Calculated properties

At the LDA on r2SCAN geometries level, slip by 1/2[1-10] on the (111) plane in rhodium in #225 (remark: not checked against measurements) shows a unstable stacking fault energy (relaxed only along the normal) of 1097 mJ/m².
According to LDA on r2SCAN geometries, slip by 1/3[-12-10] on (10-10) in AlN in P63mc (between atomic planes 0.90 Å apart, between its closer planes) (remark: not checked against measurements) has a unstable stacking fault energy (relaxed only along the normal) of 4239 mJ/m².
According to PBEsol on r2SCAN geometries, slip by 1/2[1-10] on the (001) plane in titanium disilicide in #70 (glide-plane interlayer distance 2.13 Å, b the shortest and c the longest cell axis) (remark: not checked against measurements) has a unstable stacking fault energy (also relaxed sideways) of 1293 mJ/m².
According to RPBE on r2SCAN geometries, slip by 1/3[11-20] on the (0001) plane in vanadium aluminum carbide in #194 (d = 2.16 Å between the atomic planes on either side of the cut) (remark: not checked against measurements) has a unstable stacking fault energy (relaxed only along the normal) of 1567 mJ/m².
At the r²SCAN level, slip by 1/3[-1-123] on (11-22) in Hf in P63/mmc (remark: not checked against measurements) shows a unstable stacking fault energy (also relaxed sideways) of 998 mJ/m² and a fraction of the slip at the energy's maximum (also relaxed sideways) of 0.69.
At the LDA on r2SCAN geometries level, slip by 1/2[1-10] on the (111) plane in gallium arsenide in #216 (shuffle plane, 2% in-plane biaxial tension) (remark: not checked against measurements) shows a unstable stacking fault energy (also relaxed sideways) of 1132 mJ/m².
At the LDA on r2SCAN geometries level, slip by 1/6[11-2] on the (111) plane in scandium trialuminide in #221 (d = 2.36 Å between the atomic planes on either side of the cut) (remark: not checked against measurements) shows a unstable stacking fault energy (relaxed only along the normal) of 614 mJ/m² and a fault energy after the whole slip (relaxed only along the normal) of 568 mJ/m².
According to HSE06 on r2SCAN geometries, slip by 1/6[11-2] on the (111) plane in indium antimonide in #216 (glide set, 2% biaxial tensile strain in the slip plane) (remark: not checked against measurements; the cell has little or no gap) has a unstable stacking fault energy (relaxed only along the normal) of 857 mJ/m² and a fault energy after the whole slip (relaxed only along the normal) of 37.4 mJ/m².
At the HSE06 on r2SCAN geometries level, slip by 1/2[1-10] on the (111) plane in boron arsenide in #216 (on the shuffle plane, slip plane compressed equibiaxially by 2%) (remark: not checked against measurements) shows a unstable stacking fault energy (also relaxed sideways) of 3170 mJ/m².
According to r²SCAN, slip by 1/2[1-10] on the (111) plane in silicon carbide in #216 (glide set) (remark: not checked against measurements) has a unstable stacking fault energy (also relaxed sideways) of 3069 mJ/m² and a fraction of the slip at the energy's maximum (also relaxed sideways) of 0.25.
According to LDA on r2SCAN geometries, shear displacement by [100] across the (010) plane in molybdenum disilicide in #139 (d = 1.60 Å between the atomic planes on either side of the cut) (remark: not checked against measurements) has a unstable stacking fault energy (relaxed only along the normal) of 2428 mJ/m².
According to PBEsol on r2SCAN geometries, slip by 1/2[1-10] on the (111) plane in indium phosphide in #216 (glide set) (remark: not checked against measurements) has a unstable stacking fault energy (also relaxed sideways) of 1105 mJ/m².
At the r²SCAN level, slip by 1/2[1-10] on (110) in CdSe in F-43m (remark: not checked against measurements) shows a unstable stacking fault energy (also relaxed sideways) of 590 mJ/m² and a fraction of the slip at the energy's maximum (also relaxed sideways) of 0.5.
According to LDA on r2SCAN geometries, slip by 1/6[11-2] on the (111) plane in palladium in #225 (εzz = +3% (z ∥ plane normal), enthalpy at the corresponding fixed σzz) (remark: not checked against measurements) has a unstable stacking fault energy (relaxed only along the normal) of 211 mJ/m² and a fault energy after the whole slip (relaxed only along the normal) of 147 mJ/m².
According to PBEsol on r2SCAN geometries, slip by 1/2[1-10] on (111) in NbC in Fm-3m (remark: not checked against measurements) has a unstable stacking fault energy (relaxed only along the normal) of 2707 mJ/m².
According to LDA on r2SCAN geometries, slip by 1/2[1-11] on the (110) plane in tantalum in #229 (2% biaxial tensile strain in the plane) (remark: not checked against measurements) has a unstable stacking fault energy (relaxed only along the normal) of 788 mJ/m².
According to r²SCAN, slip by 1/2[1-11] on the (011) plane in copper dialuminide in #140 (d = 1.19 Å between the atomic planes on either side of the cut) (remark: not checked against measurements) has a unstable stacking fault energy (relaxed only along the normal) of 944 mJ/m², a fraction of the slip at the energy's maximum (relaxed only along the normal) of 0.66 and a greatest restoring stress (relaxed only along the normal) of 9.66 GPa.
At the r²SCAN level, slip by 1/6[11-2] on the (111) plane in titanium aluminide in #123 (2% biaxial tensile strain in the plane) (remark: not checked against measurements; a lower, probably false magnetic state was set aside) shows a unstable stacking fault energy (relaxed only along the normal) of 382 mJ/m², a fraction of the slip at the energy's maximum (relaxed only along the normal) of 0.63 and a fault energy after the whole slip (relaxed only along the normal) of 200 mJ/m².
At the PBEsol on r2SCAN geometries level, slip by 1/2[1-10] on the (111) plane in AuCu₃ in #221 (interlayer gap 2.19 Å at the cut, equibiaxial compressive strain of 2% within the slip plane) (remark: not checked against measurements) shows a unstable stacking fault energy (relaxed only along the normal) of 495 mJ/m² and a fault energy after the whole slip (relaxed only along the normal) of 123 mJ/m².
According to r²SCAN, slip by 1/2[1-10] on the (111) plane in aluminum antimonide in #216 (on the shuffle plane, 3% out-of-plane stretch, constant-stress work term included) (remark: not checked against measurements) has a unstable stacking fault energy (relaxed only along the normal) of 1011 mJ/m², a fraction of the slip at the energy's maximum (relaxed only along the normal) of 0.5 and a greatest restoring stress (relaxed only along the normal) of 7.80 GPa.
At the LDA on r2SCAN geometries level, slip by [001] on (100) in CuPd in Pm-3m (remark: not checked against measurements) shows a unstable stacking fault energy (relaxed only along the normal) of 1454 mJ/m².
At the r²SCAN level, slip by 1/3[2-1-10] on (01-11) in HfB2 in P6/mmm (between atomic planes 1.43 Å apart) (remark: not checked against measurements) shows a unstable stacking fault energy (relaxed only along the normal) of 4202 mJ/m², a fraction of the slip at the energy's maximum (relaxed only along the normal) of 0.5 and a greatest restoring stress (relaxed only along the normal) of 47.80 GPa.
According to LDA on r2SCAN geometries, slip by 1/2[1-10] on (111) in ZnSe in F-43m (in the shuffle set) (remark: not checked against measurements) has a unstable stacking fault energy (relaxed only along the normal) of 860 mJ/m².
According to RPBE on r2SCAN geometries, slip by 1/6[11-2] on (111) in Ag in Fm-3m (remark: not checked against measurements) has a unstable stacking fault energy (relaxed only along the normal) of 83.8 mJ/m² and a fault energy after the whole slip (relaxed only along the normal) of 14.0 mJ/m².